[HISS] NiPtGe₄ (P2₁2₁2), (2,2) superlattice: density of states within about 0.4 eV of the Fermi level = 0.262 states/eV per atom
[LAK] BaSr2CaIr4 (Pm), 1 + 1 superlattice: density of states within about 0.4 eV of the Fermi level = 0.496 states/eV per atom
[HSE06] Sn₃Te (P4/mmm) (remark: doubtful): density of states within about 0.4 eV of the Fermi level = 0.361 states/eV per atom
[vdW-DF-C09] Hf₄InGaC₂ (R3̄m), (1,1) superlattice: density of states within about 0.4 eV of the Fermi level = 0.295 states/eV per atom
[PBEsol] Ta2SiGe3 (Amm2): density of states within about 0.4 eV of the Fermi level = 0.279 states/eV per atom
[PBEsol] VWBC (Pmm2), 2 + 2 superlattice: density of states within about 0.4 eV of the Fermi level = 0.494 states/eV per atom
[AM05] TaIrRhZn (I4̄m2): density of states within about 0.4 eV of the Fermi level = 0.305 states/eV per atom
[LDA] L10 NiFe (P4/mmm): density of states within about 0.4 eV of the Fermi level = 1.069 states/eV per atom, spin polarisation near the Fermi level = 1.36 %, largest spin moment on one atom = 2.261 μB; vs measured: Fe0.5Ni0.5 (alloy, Fm-3m): ordered moment 2.6 μB (for Fe, neutron diffraction and magnetometry)
[optB88-vdW] Hf₃Ti₃Te₄Se₂ (R32), (1,1) superlattice: density of states within about 0.4 eV of the Fermi level = 0.346 states/eV per atom
[r2SCAN] Hf₂CoIrNi₂Si₆ (R3m), (1,1) superlattice: density of states within about 0.4 eV of the Fermi level = 0.309 states/eV per atom
[r2SCAN+rVV10] La2FeRuGe2 (P-4m2), 1 + 1 superlattice: density of states within about 0.4 eV of the Fermi level = 0.749 states/eV per atom
[TPSS] SrNi2Ge (R-3m): density of states within about 0.4 eV of the Fermi level = 0.622 states/eV per atom
[LAK] VCrB₂ (Amm2), (1,1) superlattice: density of states within about 0.4 eV of the Fermi level = 0.476 states/eV per atom
[HSEsol] ZrNbC (P3m1), (1,1) superlattice: density of states within about 0.4 eV of the Fermi level = 0.648 states/eV per atom
[PBEsol] Hf₂Ti₂In (Pmmn), (2,2) superlattice: density of states within about 0.4 eV of the Fermi level = 1.182 states/eV per atom
[r2SCAN+SOC] MgHfZrIn (Pmma), 1 + 1 superlattice: density of states within about 0.4 eV of the Fermi level = 0.780 states/eV per atom